First-principles data

GGA-PBEsol gives Sr₂AgZn in Amm2, #38 (remark: without LO-TO splitting) a maximum zone-center phonon frequency (no LO-TO splitting) of 143 1/cm.

GGA-PBEsol predicts that GeTe in P6₃/mmc, #194 (remark: without LO-TO splitting) has a maximum zone-center phonon frequency (no LO-TO splitting) of 174 1/cm. Measurements on GeTe (rhombohedral, R3m) find a highest zone-centre phonon of 122 cm⁻¹ (A1 mode, Raman).

GGA-PBEsol gives InGaPSb in Pmm2, #25 (+3% biaxial strain in the (100) plane) (remark: without LO-TO splitting) a maximum zone-center phonon frequency (no LO-TO splitting) of 287 1/cm.

r²SCAN gives CsAu₂F₃ in Immm, #71 (on the lattice of CsAg2F3) (remark: without LO-TO splitting) a maximum zone-center phonon frequency (no LO-TO splitting) of 253 1/cm.

SevenNet-l3i5+D3(BJ) (machine-learned potential) predicts that PNO₂F₆ in C2/m, #12 (at 1 GPa) (remark: without LO-TO splitting) has a maximum zone-center phonon frequency (no LO-TO splitting) of 2425 1/cm.

GGA-PBEsol predicts that Ca2Ag in I4/mmm (remark: without LO-TO splitting) has a maximum zone-center phonon frequency (no LO-TO splitting) of 177 1/cm.

GGA-PBEsol predicts that velikite (Cu₂HgSnS₄) (-0.8% uniaxial strain along [100]) (remark: without LO-TO splitting) has a maximum zone-center phonon frequency (no LO-TO splitting) of 338 1/cm.

PET-MAD-S 1.6 (machine-learned potential) predicts that SrCaPtCu in F4̄3m, #216 (remark: without LO-TO splitting) has a maximum zone-center phonon frequency (no LO-TO splitting) of 181 1/cm.

DFT-LDA gives As4Te4SeS in P2/m (remark: without LO-TO splitting) a maximum zone-center phonon frequency (no LO-TO splitting) of 229 1/cm.

PET-OMat-S (machine-learned potential) predicts that D022 NbAl3 in I4/mmm (-1.5% uniaxial strain along [100]) (remark: without LO-TO splitting) has a maximum zone-center phonon frequency (no LO-TO splitting) of 357 1/cm.

r²SCAN predicts that Mg₂CdZnTe₄ in P4̄m2, #115 (remark: without LO-TO splitting) has a maximum zone-center phonon frequency (no LO-TO splitting) of 290 1/cm.

SevenNet-l3i5 (machine-learned potential) gives ZrTaIr₂ in Pm, #6 (remark: without LO-TO splitting) a maximum zone-center phonon frequency (no LO-TO splitting) of 183 1/cm.

GGA-PBEsol gives RbO₃Cl in P2₁/m, #11 (remark: without LO-TO splitting) a maximum zone-center phonon frequency (no LO-TO splitting) of 933 1/cm.

GGA-PBEsol predicts that FeCo₅ in P6̄2m, #189 (remark: without LO-TO splitting) has a maximum zone-center phonon frequency (no LO-TO splitting) of 273 1/cm.

HSE predicts that YCo₂Ge₂ in I4/mmm, #139 (+1.5% biaxial strain in the (001) plane) (remark: without LO-TO splitting) has a maximum zone-center phonon frequency (no LO-TO splitting) of 303 1/cm.

r²SCAN gives Sn₂OFBr in Cmme, #67 (remark: without LO-TO splitting) a maximum zone-center phonon frequency (no LO-TO splitting) of 425 1/cm.

r²SCAN predicts that RbTlTeSe₄ in Cm, #8 (remark: without LO-TO splitting) has a maximum zone-center phonon frequency (no LO-TO splitting) of 258 1/cm.

GGA-PBEsol gives CuHf₃N₄ in Pm3̄m, #221 (remark: without LO-TO splitting) a maximum zone-center phonon frequency (no LO-TO splitting) of 559 1/cm.

GGA-PBEsol predicts that anti-Ruddlesden–Popper Ca₄As₂O (remark: without LO-TO splitting) has a maximum zone-center phonon frequency (no LO-TO splitting) of 426 1/cm.

SevenNet-l3i5 (machine-learned potential) predicts that Heusler HfPd₂Sn (+1.6% biaxial strain in the (001) plane) (remark: without LO-TO splitting) has a maximum zone-center phonon frequency (no LO-TO splitting) of 149 1/cm.

EAM (force field) gives TaWMo₄ in Cmmm, #65 (remark: without LO-TO splitting) a maximum zone-center phonon frequency (no LO-TO splitting) of 269 1/cm.

MACE-MPA-0 (machine-learned potential) predicts that PdNi₂Sn₄ in R3̄m, #166 (remark: without LO-TO splitting) has a maximum zone-center phonon frequency (no LO-TO splitting) of 192 1/cm.

rVV10 gives PdS6F2 in C2/m (remark: without LO-TO splitting) a maximum zone-center phonon frequency (no LO-TO splitting) of 501 1/cm.

MACE-MPA-0 (machine-learned potential) predicts that MgZn2In2O6 in R3m (remark: without LO-TO splitting) has a maximum zone-center phonon frequency (no LO-TO splitting) of 653 1/cm.

PET-MAD-S 1.6 (machine-learned potential) predicts that Pd₆AgAu₃Sn₂ in Cm, #8 (remark: without LO-TO splitting) has a maximum zone-center phonon frequency (no LO-TO splitting) of 178 1/cm.

CHGNet 0.3.0+D3(BJ) (machine-learned potential) gives LiSO₃F in C2/m, #12 (+1.5% biaxial strain in the (001) plane) (remark: without LO-TO splitting) a maximum zone-center phonon frequency (no LO-TO splitting) of 1253 1/cm.

BEEF-vdW gives SAt in P-1 (remark: doubtful: it relaxed to a cell whose proportions differ from the given one's by over 8%; without LO-TO splitting) a maximum zone-center phonon frequency (no LO-TO splitting) of 442 1/cm.

r²SCAN gives Hf₂Mn₃Ir in R3̄m, #166 (-1% biaxial strain in the (11-20) plane) (remark: not the ground state; without LO-TO splitting) a maximum zone-center phonon frequency (no LO-TO splitting) of 372 1/cm.

rVV10 predicts that 1T-NbSe2 in P-3m1 (+1.5% uniaxial strain along [1-100]) (remark: without LO-TO splitting) has a maximum zone-center phonon frequency (no LO-TO splitting) of 286 1/cm.

r²SCAN predicts that CaAl₂Si₂O₈ in P3̄, #147 (remark: without LO-TO splitting) has a maximum zone-center phonon frequency (no LO-TO splitting) of 1181 1/cm.

PET-OMat-S (machine-learned potential) predicts that Ga₇N₂P₂As₃ in R3m, #160 (+0.75% biaxial strain in the (0001) plane) (remark: without LO-TO splitting) has a maximum zone-center phonon frequency (no LO-TO splitting) of 558 1/cm.

optPBE-vdW gives CsMgAgO₂ in Cmme, #67 (remark: without LO-TO splitting) a maximum zone-center phonon frequency (no LO-TO splitting) of 532 1/cm.